{"formula": "Si-terminated C54 TiSi2(010) under a thin melt-quenched SiO2 layer", "case": "layer of 39 atoms per nm², mean of 2 samples, cut with its top layer 0.72 Å above the next (Ti) layer, 163 Å² surface cell, with a the shortest axis and c the longest", "xc": "r2SCAN + Boltzmann transport", "remark": "this method missed its lab check on pure metals; a learned potential made the layer; the bare face reconstructs in this cell", "diffuse scattering fraction 1 - p (0 for specular scattering)": 0.787, "direction-averaged (ρ − ρ_bulk)·d per surface of a thick film [μΩ cm nm]": 15.22, "surface-scattering contribution to the resistivity–thickness product per surface, thick-film limit, current along [100] [μΩ cm nm]": 15.04, "surface-scattering contribution to the resistivity–thickness product per surface, thick-film limit, current along [001] [μΩ cm nm]": 15.41}
{"formula": "bcc Mo(110) roughened by a two-layer-high mound of about one monolayer of its own atoms", "case": "112 Å² surface cell", "xc": "LAK + Boltzmann transport", "remark": "the same calculation in r2SCAN missed its lab check", "diffuse scattering fraction 1 - p (0 for specular scattering)": 0.777, "direction-averaged (ρ − ρ_bulk)·d per surface of a thick film [μΩ cm nm]": 8.46, "surface-scattering contribution to the resistivity–thickness product per surface, thick-film limit, current along [001] [μΩ cm nm]": 9.91, "surface-scattering contribution to the resistivity–thickness product per surface, thick-film limit, current along [1-10] [μΩ cm nm]": 7.01}
{"formula": "one titanium atom per cell adsorbed on CsCl-type NiAl(110)", "case": "lateral cell area of 93 Å²", "xc": "LAK + Boltzmann transport", "remark": "the same calculation in r2SCAN missed its lab check on pure metals", "diffuse scattering fraction 1 - p (0 for specular scattering)": 0.549, "direction-averaged (ρ − ρ_bulk)·d per surface of a thick film [μΩ cm nm]": 7.64, "surface-scattering contribution to the resistivity–thickness product per surface, thick-film limit, current along [001] [μΩ cm nm]": 5.69, "surface-scattering contribution to the resistivity–thickness product per surface, thick-film limit, current along [1-10] [μΩ cm nm]": 9.60, "diffuse-scattering cross-section of a single defect [Å²]": 30.0, "added resistivity × thickness versus the clean surface, scaled to one defect per nm² [μΩ cm nm]": 4.17}
{"formula": "one rhodium atom per cell adsorbed on CsCl-type RhAl(110)", "case": "lateral cell area of 100 Å²", "xc": "r2SCAN + Boltzmann transport", "remark": "this method missed its lab check on pure metals; a wider cell would probably scatter more", "diffuse scattering fraction 1 - p (0 for specular scattering)": 0.185, "direction-averaged (ρ − ρ_bulk)·d per surface of a thick film [μΩ cm nm]": 5.23, "surface-scattering contribution to the resistivity–thickness product per surface, thick-film limit, current along [001] [μΩ cm nm]": 4.26, "surface-scattering contribution to the resistivity–thickness product per surface, thick-film limit, current along [1-10] [μΩ cm nm]": 6.29, "diffuse-scattering cross-section of a single defect [Å²]": 8.3, "added resistivity × thickness versus the clean surface, scaled to one defect per nm² [μΩ cm nm]": 2.34}
{"formula": "(111)-oriented fluorite-phase CoSi2, terminated by Si, with carbon deposited at random positions (8.2 at./nm²) and annealed", "case": "mean over 2 realizations, cleaved with the outermost layer 0.77 Å above the underlying (Co) layer, in-plane cell area 147 Å²", "xc": "PBEsol + Boltzmann transport", "remark": "the same calculation in r2SCAN missed its lab check on pure metals", "diffuse scattering fraction 1 - p (0 for specular scattering)": 0.805, "(ρ_film − ρ_0)·t/2 for a thick film with two identical surfaces [μΩ cm nm]": 14.96}
{"formula": "MnP-type NiSi(010) under a thin melt-quenched Ru layer", "case": "layer of 30 atoms per nm², mean of 2 samples, 114 Å² surface cell", "xc": "PBEsol + Boltzmann transport", "remark": "the same calculation in r2SCAN missed its lab check on pure metals; a learned potential made the layer; so thin a layer can crystallize, which makes the result depend on the cell", "diffuse scattering fraction 1 - p (0 for specular scattering)": 0.835, "direction-averaged (ρ − ρ_bulk)·d per surface of a thick film [μΩ cm nm]": 18.15, "surface-scattering contribution to the resistivity–thickness product per surface, thick-film limit, current along [100] [μΩ cm nm]": 13.61, "surface-scattering contribution to the resistivity–thickness product per surface, thick-film limit, current along [001] [μΩ cm nm]": 22.67}
{"formula": "(110)-oriented bcc W surface annealed after dosing with 4.4 O atoms per nm² at random positions", "case": "2-sample average, 114 Å² lateral cell", "xc": "LAK + Boltzmann transport", "remark": "the same calculation in r2SCAN missed its lab check", "diffuse scattering fraction 1 - p (0 for specular scattering)": 0.548, "direction-averaged (ρ − ρ_bulk)·d per surface of a thick film [μΩ cm nm]": 8.95, "surface-scattering contribution to the resistivity–thickness product per surface, thick-film limit, current along [001] [μΩ cm nm]": 11.68, "surface-scattering contribution to the resistivity–thickness product per surface, thick-film limit, current along [1-10] [μΩ cm nm]": 6.21}
{"formula": "fcc Rh(111) roughened by 0.25 monolayer of its own atoms on random lattice sites", "case": "mean of 2 samples, 100 Å² surface cell", "xc": "LAK + Boltzmann transport", "remark": "the same calculation in r2SCAN missed its lab check", "diffuse scattering fraction 1 - p (0 for specular scattering)": 0.905, "(ρ_film − ρ_0)·t/2 for a thick film with two identical surfaces [μΩ cm nm]": 4.68}
{"formula": "D022 Al3Ti(112) with one adsorbed Cl atom per cell", "case": "110 Å² surface cell", "xc": "PBEsol + Boltzmann transport", "remark": "the same calculation in r2SCAN missed its lab check on pure metals", "diffuse scattering fraction 1 - p (0 for specular scattering)": 0.882, "direction-averaged (ρ − ρ_bulk)·d per surface of a thick film [μΩ cm nm]": 22.25, "surface-scattering contribution to the resistivity–thickness product per surface, thick-film limit, current along [11-1] [μΩ cm nm]": 25.89, "surface-scattering contribution to the resistivity–thickness product per surface, thick-film limit, current along [1-10] [μΩ cm nm]": 18.62, "diffuse-scattering cross-section of a single defect [Å²]": 18.5, "added resistivity × thickness versus the clean surface, scaled to one defect per nm² [μΩ cm nm]": 4.67}
{"formula": "bcc tungsten with its (100) face coated by a thin layer of melt-quenched WO3", "case": "layer areal density 45 atoms/nm², average of 2 samples, 161 Å² in-plane cell", "xc": "LAK + Boltzmann transport", "remark": "the same calculation in r2SCAN missed its lab check; a learned potential made the layer; the bare face reconstructs in this cell; a lower electronic state was found but not used", "diffuse scattering fraction 1 - p (0 for specular scattering)": 0.818, "(ρ_film − ρ_0)·t/2 for a thick film with two identical surfaces [μΩ cm nm]": 18.75}
{"formula": "Si-terminated fluorite NiSi2(111) under a monolayer of hexagonal BN", "case": "(Ni) subsurface layer 0.78 Å below the top layer as cut, in-plane cell area 151 Å²", "xc": "PBEsol + Boltzmann transport", "remark": "the same calculation in r2SCAN missed its lab check on pure metals", "diffuse scattering fraction 1 - p (0 for specular scattering)": 0.498, "(ρ_film − ρ_0)·t/2 for a thick film with two identical surfaces [μΩ cm nm]": 14.10}
{"formula": "MnP-type PdSi(010) with one adsorbed N atom per cell", "case": "137 Å² surface cell", "xc": "PBEsol + Boltzmann transport", "remark": "the same calculation in r2SCAN missed its lab check on pure metals", "diffuse scattering fraction 1 - p (0 for specular scattering)": 0.739, "direction-averaged (ρ − ρ_bulk)·d per surface of a thick film [μΩ cm nm]": 17.27, "surface-scattering contribution to the resistivity–thickness product per surface, thick-film limit, current along [100] [μΩ cm nm]": 14.05, "surface-scattering contribution to the resistivity–thickness product per surface, thick-film limit, current along [001] [μΩ cm nm]": 20.46, "diffuse-scattering cross-section of a single defect [Å²]": 41.2, "added resistivity × thickness versus the clean surface, scaled to one defect per nm² [μΩ cm nm]": 9.64}